Relaxed structures from a DFT study of interstitial F at the perfect screw dislocation in GaAs (F-43m)

They can include metastable forms and reference structures, such as a clean host or a free molecule. Learned potentials proposed many of the starting structures, and made any amorphous part.

The defect in the dipole's cell (As288FGa288, net moment 1 μB), relaxed in r2SCAN:
577
Lattice="21.2493 -19.6576 2.0034 20.655 19.6576 -2.0062 0 0 16.0337" pbc="T T T"
Ga 30.108 10.241 -0.968
Ga 13.835 6.883 -0.681
As 13.842 9.34 -0.748
As 27.777 9.47 -0.749
As 25.461 6.192 -0.562
Ga 16.153 10.176 -0.598
Ga 23.121 10.264 -0.565
As 16.152 12.633 -0.56
Ga 25.431 13.563 -0.587
As 18.507 6.122 -0.508
Ga 20.815 6.967 -0.489
As 20.808 9.422 -0.528
As 23.114 12.719 -0.503
Ga 18.461 13.474 -0.471
Ga 18.533 3.669 -0.366
As 18.437 15.928 -0.322
Ga 20.738 16.783 -0.291
Ga 40.729 0.401 0.029
As 20.654 19.231 -0.026
Ga 5.755 0.478 0.108
As 25.698 -3.657 0.391
Ga 14.125 -2.957 0.381
As 5.686 2.924 0.385
Ga 35.993 3.612 0.424
Ga 28.018 -2.837 0.479
As 33.672 2.742 0.584
Ga 7.995 3.728 0.624
As 11.855 -3.875 0.715
As 7.999 6.187 0.732
As 30.402 -6.946 0.841
Ga 11.816 -6.29 0.78
Ga 31.29 6.961 0.903
As 10.335 9.402 0.98
As 31.292 9.415 0.985
As 9.463 -6.965 1.129
Ga 10.329 6.939 1.057
Ga 32.707 -6.139 1.196
As 28.945 6.243 1.219
Ga 12.664 10.174 1.205
As 32.684 -3.642 1.291
As 12.728 2.782 1.319
Ga 28.915 3.818 1.301
Ga 26.615 10.29 1.297
As 15.016 6.088 1.369
As 17.323 9.378 1.424
As 24.296 9.46 1.424
As 26.619 12.748 1.37
Ga 14.98 13.45 1.428
Ga 7.047 -2.766 1.53
Ga 15.03 3.628 1.511
As 21.988 6.16 1.524
Ga 17.328 6.921 1.472
Ga 24.295 7.006 1.451
Ga 19.635 10.218 1.476
As 19.626 12.673 1.528
Ga 21.936 13.516 1.526
As 4.742 -3.638 1.59
Ga 35.025 -2.922 1.584
F 30.495 0.257 1.6
As 26.637 2.927 1.579
As 10.705 -0.565 1.659
As 19.71 2.852 1.675
Ga 22.006 3.706 1.662
As 21.902 15.968 1.684
As 34.865 -0.476 1.907
Ga 12.946 0.362 1.897
Ga 26.613 0.48 1.894
As 17.517 -0.457 2.006
As 24.356 -0.393 1.983
Ga 2.275 0.438 2.009
Ga 19.799 0.404 1.96
Ga 37.207 0.375 2.009
As 6.933 -0.33 2.072
As 20.01 -16.806 2.291
Ga 22.315 -15.954 2.306
As 22.201 -3.69 2.292
Ga 17.574 -2.907 2.272
Ga 24.5 -2.838 2.331
As 22.287 -13.5 2.444
As 19.926 -6.989 2.444
Ga 22.235 -6.145 2.449
As 15.278 -3.759 2.399
As 37.17 2.815 2.383
Ga 4.537 3.727 2.407
Ga 17.633 -12.743 2.49
Ga 24.6 -12.664 2.518
As 17.624 -10.286 2.543
As 24.594 -10.204 2.549
Ga 19.938 -9.445 2.493
Ga 15.286 -6.209 2.536
As 15.313 -13.584 2.589
As 26.909 -6.904 2.611
As 29.26 -3.628 2.629
Ga 10.622 -2.901 2.639
Ga 26.907 -9.362 2.682
As 9.175 3.041 2.699
Ga 32.504 3.647 2.734
Ga 12.971 -9.476 2.758
As 12.975 -7.032 2.774
Ga 29.241 -6.109 2.792
As 32.479 6.108 2.833
Ga 9.042 0.634 2.999
Ga 30.112 10.263 3.043
As 11.522 6.112 3.126
As 33.917 -7.028 3.193
Ga 8.293 -6.086 3.198
Ga 11.53 3.645 3.22
As 30.133 3.067 3.271
Ga 13.839 6.917 3.329
Ga 27.776 7.02 3.276
As 13.832 9.38 3.26
As 27.784 9.472 3.272
As 8.316 -3.619 3.374
Ga 31.553 -2.928 3.377
Ga 16.151 10.19 3.409
Ga 23.119 10.259 3.444
As 16.145 12.648 3.445
Ga 25.429 13.556 3.415
Ga 29.936 0.692 3.454
As 18.503 6.115 3.5
As 25.462 6.197 3.451
Ga 20.811 6.961 3.519
As 20.807 9.416 3.479
As 23.114 12.712 3.503
Ga 18.457 13.485 3.538
As 36.218 -3.75 3.567
As 16.222 2.811 3.574
Ga 18.525 3.659 3.642
Ga 25.468 3.748 3.583
Ga 38.523 -2.904 3.698
Ga 3.55 -2.833 3.654
As 23.174 2.892 3.688
As 18.43 15.94 3.687
Ga 20.735 16.792 3.722
As 38.452 -0.453 3.948
As 27.811 -0.375 3.924
Ga 16.287 0.37 3.945
As 13.984 -0.487 4.012
As 3.386 -0.395 3.989
As 20.955 -0.423 3.995
Ga 23.229 0.443 3.965
Ga 40.749 0.402 4.004
As 20.645 19.24 3.993
Ga 5.657 0.433 4.075
Ga 33.91 0.392 4.072
As 23.48 -16.771 4.288
Ga 18.832 -15.999 4.326
As 18.737 -3.726 4.295
Ga 21.033 -2.872 4.265
Ga 18.762 -6.18 4.441
As 25.681 -3.648 4.405
Ga 14.082 -2.929 4.38
As 5.716 2.904 4.389
As 18.804 -13.543 4.473
As 25.762 -13.475 4.529
Ga 21.119 -12.7 4.458
As 21.107 -10.244 4.5
Ga 23.421 -9.405 4.537
As 16.455 -7.021 4.53
As 23.409 -6.946 4.479
Ga 27.991 -2.824 4.492
As 31.705 -0.6 4.469
Ga 35.998 3.642 4.452
Ga 14.153 -12.755 4.64
Ga 16.461 -9.473 4.564
Ga 25.722 -6.11 4.573
As 33.688 2.797 4.644
Ga 28.074 -12.649 4.704
As 14.147 -10.306 4.716
As 28.074 -10.198 4.71
As 11.756 -3.667 4.693
Ga 8.008 3.827 4.679
Ga 11.769 -6.14 4.773
As 7.988 6.252 4.754
Ga 30.403 -9.433 4.937
As 30.412 -6.974 4.858
Ga 31.285 6.953 4.909
As 10.34 9.405 4.993
As 31.289 9.411 4.988
As 9.457 -6.934 5.144
Ga 10.336 6.943 5.068
Ga 32.765 -6.31 5.199
As 28.957 6.191 5.247
Ga 12.666 10.172 5.25
As 32.811 -3.89 5.287
As 12.725 2.738 5.335
Ga 26.604 10.303 5.302
Ga 28.931 3.741 5.381
As 15.013 6.075 5.37
As 17.323 9.377 5.426
As 24.292 9.458 5.433
As 26.608 12.753 5.381
Ga 7.067 -2.803 5.517
Ga 9.068 0.516 5.542
Ga 15.02 3.61 5.52
As 21.981 6.16 5.533
Ga 17.323 6.918 5.479
Ga 24.289 7.003 5.464
Ga 19.635 10.22 5.482
As 19.631 12.677 5.531
Ga 14.984 13.441 5.451
Ga 21.943 13.523 5.531
As 4.75 -3.652 5.591
Ga 35.081 -2.955 5.593
As 26.629 2.928 5.598
As 19.702 2.851 5.683
Ga 22 3.707 5.671
As 21.919 15.978 5.686
As 35.151 -0.502 5.937
Ga 19.768 0.401 5.946
Ga 26.683 0.49 5.908
As 17.488 -0.459 5.971
As 6.854 -0.384 6.012
As 24.402 -0.384 5.999
Ga 12.822 0.302 6.016
Ga 37.394 0.382 6.021
Ga 2.291 0.435 6.053
As 20.009 -16.809 6.295
Ga 22.315 -15.962 6.311
As 22.202 -3.685 6.308
Ga 17.552 -2.907 6.268
As 15.256 -3.755 6.387
Ga 24.5 -2.828 6.353
As 37.201 2.815 6.386
Ga 4.544 3.719 6.388
As 22.289 -13.507 6.452
Ga 17.637 -12.73 6.502
Ga 24.603 -12.67 6.529
Ga 19.939 -9.438 6.504
As 19.927 -6.982 6.457
Ga 15.275 -6.205 6.533
Ga 22.236 -6.141 6.461
As 15.321 -13.562 6.61
As 17.626 -10.276 6.556
As 24.59 -10.214 6.557
As 26.897 -6.935 6.616
As 29.228 -3.671 6.615
As 9.169 2.829 6.63
Ga 12.962 -9.466 6.737
Ga 26.907 -9.394 6.689
As 12.958 -7.015 6.729
Ga 29.219 -6.133 6.792
Ga 10.63 -2.929 6.826
Ga 32.433 3.653 6.786
As 10.719 -0.517 6.935
As 32.462 6.113 6.85
As 31.676 -0.626 6.991
Ga 30.107 10.254 7.049
As 11.507 6.079 7.13
Ga 8.277 -6.077 7.22
Ga 31.572 -3.057 7.189
Ga 11.472 3.605 7.186
As 33.918 -7.032 7.267
As 30.124 2.872 7.33
Ga 13.833 6.875 7.334
Ga 27.762 7.04 7.261
As 13.842 9.332 7.268
As 27.775 9.481 7.267
As 8.293 -3.622 7.415
Ga 16.153 10.172 7.419
Ga 25.433 13.57 7.429
As 18.503 6.121 7.508
As 25.459 6.19 7.458
Ga 20.81 6.967 7.528
As 20.807 9.422 7.488
Ga 23.12 10.268 7.452
As 16.155 12.63 7.456
As 23.116 12.723 7.514
Ga 18.463 13.474 7.546
As 36.223 -3.762 7.604
As 16.226 2.808 7.589
Ga 25.467 3.738 7.61
Ga 38.523 -2.909 7.72
Ga 3.573 -2.824 7.659
As 23.166 2.892 7.696
Ga 18.52 3.666 7.651
As 18.443 15.929 7.694
Ga 20.745 16.784 7.724
Ga 33.836 0.334 7.871
As 14.128 -0.498 8.019
As 38.467 -0.461 8.015
As 3.508 -0.38 8.003
As 20.919 -0.42 7.993
As 27.779 -0.393 7.971
Ga 16.376 0.365 7.964
Ga 23.204 0.442 7.953
Ga 40.748 0.402 8.04
As 20.673 19.233 7.986
Ga 5.828 0.472 8.137
As 23.482 -16.771 8.298
Ga 18.847 -15.986 8.336
As 18.716 -3.72 8.299
Ga 21.013 -2.869 8.269
Ga 29.981 0.562 8.324
Ga 18.748 -6.175 8.449
As 25.693 -3.66 8.411
Ga 14.098 -2.939 8.397
As 5.7 2.914 8.401
Ga 35.989 3.616 8.444
As 18.813 -13.536 8.48
As 25.77 -13.48 8.54
Ga 21.125 -12.697 8.464
As 21.11 -10.243 8.506
Ga 23.423 -9.406 8.546
As 16.438 -7.012 8.538
As 23.409 -6.951 8.488
Ga 28.002 -2.816 8.5
Ga 16.449 -9.467 8.573
Ga 25.722 -6.116 8.578
As 33.679 2.738 8.614
Ga 8.027 3.66 8.628
Ga 14.136 -12.739 8.652
Ga 28.08 -12.647 8.748
As 14.126 -10.28 8.721
As 28.078 -10.193 8.735
As 11.825 -3.831 8.744
Ga 11.809 -6.245 8.793
As 8.015 6.137 8.751
Ga 30.411 -9.426 8.95
As 30.406 -6.959 8.862
Ga 31.284 6.969 8.919
As 10.336 9.387 8.999
As 31.291 9.422 9
As 9.463 -6.952 9.146
Ga 10.333 6.921 9.072
Ga 32.719 -6.177 9.22
As 28.939 6.259 9.232
Ga 12.667 10.156 9.227
As 32.716 -3.695 9.317
As 12.707 2.752 9.334
Ga 28.946 3.838 9.307
Ga 26.607 10.292 9.313
As 15.009 6.077 9.386
As 17.32 9.373 9.441
As 24.29 9.458 9.44
As 26.611 12.745 9.388
Ga 14.983 13.441 9.447
Ga 15.005 3.612 9.525
As 21.981 6.158 9.541
Ga 17.32 6.914 9.489
Ga 24.289 7.005 9.467
Ga 19.631 10.216 9.493
As 19.624 12.671 9.545
Ga 21.934 13.516 9.543
As 4.757 -3.631 9.611
Ga 35.045 -2.936 9.601
Ga 7.067 -2.75 9.563
As 26.659 2.91 9.595
As 19.697 2.85 9.692
Ga 21.994 3.704 9.68
As 21.901 15.968 9.702
As 10.649 -0.617 9.824
As 34.926 -0.487 9.914
Ga 12.872 0.317 9.932
Ga 26.601 0.442 9.919
As 17.483 -0.456 10.03
As 24.336 -0.395 10
Ga 2.3 0.435 10.018
Ga 19.769 0.402 9.981
Ga 37.246 0.377 10.017
As 6.991 -0.318 10.136
As 20.017 -16.806 10.306
Ga 22.323 -15.955 10.323
As 22.191 -3.693 10.305
Ga 17.558 -2.905 10.292
Ga 24.487 -2.835 10.345
As 15.26 -3.75 10.416
As 37.181 2.816 10.395
Ga 4.549 3.722 10.423
As 22.29 -13.501 10.46
Ga 17.632 -12.74 10.506
Ga 24.604 -12.668 10.534
Ga 19.935 -9.444 10.508
As 19.921 -6.989 10.459
Ga 22.229 -6.146 10.464
As 15.313 -13.58 10.605
As 17.621 -10.284 10.558
As 24.596 -10.208 10.565
As 26.91 -6.911 10.625
Ga 15.277 -6.199 10.555
As 29.267 -3.634 10.632
Ga 26.909 -9.369 10.698
Ga 10.627 -2.878 10.744
Ga 32.479 3.652 10.747
Ga 12.967 -9.463 10.773
As 12.965 -7.018 10.787
Ga 29.239 -6.108 10.804
As 9.178 2.989 10.753
As 32.48 6.113 10.846
Ga 30.02 0.617 10.913
As 11.522 6.1 11.148
Ga 30.11 10.255 11.059
As 33.924 -7.049 11.219
Ga 8.284 -6.092 11.218
Ga 9.12 0.593 11.216
Ga 11.52 3.629 11.232
As 30.131 3.019 11.262
Ga 13.837 6.908 11.348
Ga 27.768 7.029 11.283
As 13.831 9.372 11.284
As 27.779 9.476 11.286
As 8.312 -3.635 11.41
Ga 31.573 -2.947 11.362
Ga 16.149 10.185 11.428
Ga 25.423 13.551 11.432
As 18.496 6.11 11.517
As 25.46 6.195 11.462
Ga 20.805 6.958 11.535
As 20.803 9.413 11.496
Ga 23.115 10.256 11.461
As 16.143 12.643 11.467
As 23.109 12.709 11.521
As 36.226 -3.76 11.588
As 16.206 2.8 11.592
Ga 25.472 3.743 11.573
Ga 18.454 13.482 11.557
Ga 38.527 -2.908 11.715
Ga 3.55 -2.834 11.669
As 23.174 2.892 11.7
Ga 18.512 3.653 11.661
As 18.425 15.937 11.708
Ga 20.728 16.79 11.739
As 27.912 -0.332 11.901
As 38.464 -0.455 11.964
As 3.387 -0.395 12.013
As 20.945 -0.424 12.007
Ga 16.258 0.36 11.985
Ga 23.214 0.444 11.973
Ga 33.941 0.374 12.046
Ga 40.757 0.402 12.016
As 20.629 19.239 12.013
As 13.943 -0.493 12.071
Ga 5.661 0.43 12.095
As 31.709 -0.581 12.244
As 23.49 -16.774 12.303
Ga 18.839 -15.996 12.34
As 18.735 -3.728 12.309
Ga 21.03 -2.873 12.279
As 25.689 -3.641 12.407
Ga 14.081 -2.929 12.414
As 5.714 2.902 12.417
As 18.807 -13.541 12.487
As 25.767 -13.48 12.545
Ga 21.121 -12.698 12.472
As 21.108 -10.241 12.513
As 16.453 -7.021 12.543
As 23.411 -6.943 12.491
Ga 18.761 -6.18 12.457
Ga 27.986 -2.771 12.461
Ga 36.005 3.642 12.462
Ga 16.46 -9.472 12.579
Ga 23.423 -9.402 12.55
Ga 25.724 -6.102 12.581
As 33.699 2.788 12.633
Ga 14.151 -12.752 12.653
Ga 28.083 -12.667 12.712
As 14.147 -10.304 12.727
As 28.077 -10.21 12.722
Ga 8.004 3.831 12.698
Ga 11.77 -6.167 12.81
As 11.765 -3.705 12.751
As 7.987 6.255 12.776
As 30.41 -6.977 12.87
Ga 31.285 6.954 12.914
Ga 30.403 -9.436 12.95
As 10.338 9.408 13.01
As 31.291 9.407 13.003
Ga 10.335 6.946 13.082
As 9.452 -6.947 13.161
Ga 32.763 -6.314 13.213
As 28.955 6.197 13.244
As 32.807 -3.896 13.292
Ga 28.93 3.75 13.322
Ga 12.663 10.178 13.269
Ga 26.602 10.293 13.32
As 12.71 2.727 13.374
As 15.008 6.066 13.391
As 17.32 9.372 13.445
As 24.289 9.453 13.449
As 26.6 12.742 13.398
Ga 7.057 -2.818 13.528
Ga 15.016 3.598 13.544
As 21.981 6.159 13.548
Ga 17.32 6.911 13.497
Ga 24.288 7 13.474
Ga 19.633 10.215 13.499
As 19.627 12.672 13.549
Ga 14.979 13.443 13.47
Ga 21.939 13.519 13.549
As 4.74 -3.657 13.613
Ga 35.076 -2.963 13.606
As 26.633 2.933 13.595
As 19.703 2.85 13.696
Ga 22 3.707 13.681
As 21.908 15.973 13.704
Ga 26.694 0.491 13.85
Ga 9.003 0.576 13.759
As 35.149 -0.508 13.942
As 17.503 -0.465 13.987
As 24.413 -0.383 13.991
Ga 19.778 0.401 13.963
Ga 37.393 0.378 14.034
As 6.805 -0.4 14.065
Ga 12.841 0.313 14.122
Ga 2.269 0.437 14.064
As 20.014 -16.808 14.309
Ga 22.319 -15.961 14.323
As 22.209 -3.684 14.32
Ga 17.565 -2.911 14.289
As 15.271 -3.766 14.405
Ga 24.509 -2.826 14.356
As 37.203 2.813 14.398
Ga 4.535 3.728 14.405
As 22.291 -13.505 14.465
Ga 17.64 -12.73 14.516
Ga 24.603 -12.666 14.541
Ga 19.942 -9.438 14.519
As 19.931 -6.983 14.471
Ga 22.241 -6.14 14.474
As 15.324 -13.563 14.621
As 17.629 -10.276 14.57
As 24.59 -10.21 14.57
As 26.897 -6.931 14.624
Ga 15.283 -6.216 14.553
As 29.215 -3.664 14.603
Ga 26.907 -9.39 14.695
As 9.158 2.89 14.695
Ga 12.969 -9.484 14.756
As 12.969 -7.038 14.753
Ga 29.218 -6.126 14.8
As 31.692 -0.617 14.766
Ga 32.485 3.667 14.757
Ga 10.615 -3.015 14.862
As 32.467 6.121 14.858
As 10.689 -0.586 15.102
Ga 8.271 -6.105 15.234
Ga 31.545 -3.036 15.163
Ga 11.479 3.63 15.219
As 11.506 6.097 15.151
As 33.911 -7.023 15.287
As 30.129 2.983 15.308
Ga 27.768 7.026 15.273
As 8.273 -3.652 15.43
As 36.211 -3.759 15.625
As 16.238 2.812 15.607
Ga 25.465 3.742 15.601
Ga 38.512 -2.909 15.74
Ga 3.557 -2.826 15.674
As 23.17 2.891 15.707
Ga 29.882 0.616 15.779
Ga 33.811 0.344 15.856
As 38.444 -0.461 16.041
As 3.458 -0.382 16.024
As 20.943 -0.42 16.005
As 27.736 -0.41 15.964
Ga 16.42 0.374 15.979
Ga 23.23 0.442 15.958
As 14.179 -0.51 16.051
As 23.476 -16.768 16.315
As 18.732 -3.724 16.316
Ga 21.028 -2.869 16.285
Ga 18.849 -15.987 16.35
As 18.814 -13.536 16.495
Ga 21.126 -12.697 16.479
As 21.111 -10.242 16.522
As 23.412 -6.948 16.503
Ga 18.759 -6.178 16.465
As 25.764 -13.471 16.555
Ga 16.456 -9.472 16.589
Ga 23.425 -9.404 16.561
As 16.449 -7.019 16.554
Ga 25.726 -6.115 16.591
Ga 14.145 -12.742 16.666
As 14.134 -10.287 16.74
As 28.074 -10.174 16.746
Ga 28.069 -12.624 16.756
Ga 30.41 -9.415 16.963
